Simulation summary

Al2O3 on (0001)-oriented GaN, O atom (bonded to 3 Al at 1.82 to 1.88 Å; 4.3 Å from the defect's centre; 4.4 Å into the amorphous Al2O3 from the interface at the N face (000-1) of GaN) at interstitial H (charge +1; 2.6 Å into the amorphous Al2O3 from the interface at the Ga face (0001) of GaN) in a stack by r2SCAN ΔSCF on HSE06 geometries (remark: atoms' shifts narrowly missed their lab check; one small model of the interface; the glass has partly ordered) -> O 1s binding energy shift with respect to the same atom without the defect 0.30 eV
amorphous ZrO2 on amorphous Al2O3, O atom (bonded to 1 Al at 1.75 Å and 1 Zr at 1.94 Å with an angle of 177°; 1.5 Å from the defect's centre; 0.4 Å into the amorphous Al2O3 from the interface) at an O vacancy (charge +2; 0.5 Å into the amorphous Al2O3 from the interface) in a stack by r2SCAN ΔSCF on HSE06 geometries (remark: atoms' shifts narrowly missed their lab check; one small model of the interface; includes a wider rearrangement of the stack; not converged with the cell's size) -> O 1s binding energy shift with respect to the same atom without the defect -0.01 eV
amorphous oxide with a metal composition of In:Ga:Zn = 2:1:2, O atom (neighbours Zn at 2.04 Å (which has 5 O), Zn at 2.04 Å (5 O), In at 2.11 Å (5 O), In at 2.13 Å (6 O)), defect-free, melt-quenched sample 5 by HSE06 ΔSCF on r2SCAN geometries (remark: not checked against measurements; a learned potential made the glass) -> ΔBE(O 1s) relative to the O mean in the defect-free film -0.10 eV
low-cristobalite SiO2 (101) facet terminated by single silanols at 4.9/nm², O atom (in C6H13O3V; bonded to V) of the adsorbed product of the step O-VO(OiPr)2* + H → O-VO(OiPr)(OCMe2)* + H2 (earlier: VO(OiPr)3 binds at O-H and loses OiPr as iPrOH), surface coverage 0.61 nm⁻² by HSE06 ΔSCF on r2SCAN+rVV10 geometries (remark: not checked against measurements; the product may have lower forms) -> core-level O 1s binding-energy shift (relative to O bonded to V in gaseous VO(OiPr)3) -0.78 eV
Si0.5Ge0.5(100)-(2×1) with the dangling bond of every dimer atom saturated by one Cl, O atom (bonded to O, and to Si of the surface; O-O 1.51 Å, O-surface Si 1.66 Å) of intact adsorbed O2, surface coverage 0.82 nm⁻² by r2SCAN ΔSCF on r2SCAN+rVV10 geometries (remark: not checked against measurements; one random arrangement of the alloy; at best metastable, as a reacted form is lower; a bond of the surface opens; less sure, as electrons probably drifted into a level that the hole pulls down) -> O 1s binding energy shift relative to O bonded to 2 H in gas-phase H2O -2.28 eV, screening contribution to the O 1s binding energy shift with respect to O bound to 2 H atoms in gaseous H2O -5.26 eV
SiO2-capped Si0.5Ge0.5(001) pseudomorphically strained to silicon, O atom (bonded to 1 Si at 1.53 Å; 0.0 Å from the defect's centre; 5.5 Å into the amorphous SiO2 from the interface) at an O dangling bond (backed by one Si) (charge -1; 5.5 Å into the amorphous SiO2 from the interface) in a stack by PBEsol ΔSCF on HSE06 geometries (remark: atoms' shifts narrowly missed their lab check; one small model of the interface; the alloy is an ordered stand-in) -> O 1s binding energy shift with respect to the same atom without the defect -4.95 eV, initial-state component of the O 1s CLS vs. the same atom in the defect-free cell -4.05 eV, core-hole screening contribution to the O 1s shift with respect to the same atom in the absence of the defect -0.90 eV
amorphous SiO2 between TiN(001) electrodes with 1.7 more O per nm², added O atom (bonded to 1 Si at 1.58 Å and 1 Ti at 1.84 Å with an angle of 134°; 1.8 Å into the amorphous SiO2 from the electrode's outer plane) at interstitial O (1.8 Å into the amorphous SiO2 from the electrode's outer plane) in a stack by LAK ΔSCF on r2SCAN geometries (remark: atoms' shifts narrowly missed their lab check; one small model of the interface; the shift's zero is unsure by a few tenths of an eV) -> O 1s binding energy minus its average over sites 3 to 5.5 Å from the metal in amorphous SiO2 without the defect -2.23 eV
bilayer of a-HfO2 on top of a-Al2O3, O atom (bonded to 3 Al at 1.79 to 1.91 Å; 2.5 Å from the defect's centre; 2.8 Å into the amorphous Al2O3 from the interface) at an O vacancy (charge 0; 3.1 Å into the amorphous Al2O3 from the interface) in a stack by r2SCAN ΔSCF on HSE06 geometries (remark: atoms' shifts narrowly missed their lab check; one small model of the interface) -> O 1s core-electron binding energy shift (ΔCEBE), zeroed at the interior average of the amorphous Al2O3 film without the defect -0.15 eV
a-Al2O3 functionalized with OH at 7.2 groups/nm², O atom (bonded to C and Hf, and to Al of the surface) of intact adsorbed Hf(MeCp)2Me(OMe), surface coverage 0.45 nm⁻² by HSE06 ΔSCF on r2SCAN+rVV10 geometries (remark: not checked against measurements; one small patch, and a learned potential made the glass; the surface is metastable, as it has a lower form; a bond of the surface opens) -> core-level O 1s binding-energy shift (relative to O bonded to C and Hf in gaseous Hf(MeCp)2Me(OMe)) 0.35 eV
bare InP(110) surface, O atom (bonded to H and O) of intact adsorbed H2O2, surface coverage 0.68 nm⁻² by HSE06 ΔSCF on r2SCAN+rVV10 geometries (remark: not checked against measurements; at best metastable, as a reacted form is lower; less sure, as electrons probably drifted into a level that the hole pulls down) -> O 1s binding energy shift relative to the O atom bonded to H and O in gas-phase H2O2 -2.75 eV
bilayer of a-HfO2 on top of a-InGaZnO4, O atom (bonded to 1 In at 2.07 Å, 1 Hf at 2.07 Å and 2 Zn at 2.18 to 2.25 Å; bonded to the added Hf; 2.5 Å into the amorphous InGaZnO4 from the interface) at Hf on Ga's site with added H (charge +2; 2.3 Å into the amorphous InGaZnO4 from the interface) in a stack by PBEsol ΔSCF on HSE06 geometries (remark: atoms' shifts narrowly missed their lab check; one small model of the interface; includes a wider rearrangement of the stack) -> O 1s binding energy shift with respect to the same atom without the defect 0.73 eV, initial-state component of the O 1s CLS vs. the same atom in the defect-free cell 0.88 eV, core-hole screening contribution to the O 1s shift with respect to the same atom in the absence of the defect -0.15 eV
amorphous Ga2O3, O atom (neighbours Ga at 1.87 Å (which has 4 O), Ga at 1.88 Å (4 O), Ga at 1.92 Å (4 O); 2.56 Å from the defect) at an O vacancy holding one H (charge +1; as H on metal; the missing O was bonded to 3 Ga; nearest metals Ga at 1.9 Å, Ga at 2.2 Å, Ga at 2.6 Å, Ga at 2.7 Å and Ga at 2.9 Å) by r2SCAN ΔSCF (remark: not checked against measurements; a learned potential made the glass; without the cell's charged background, about 0.2 eV higher per unit of positive charge) -> ΔBE(O 1s) relative to the O mean in the defect-free film 0.89 eV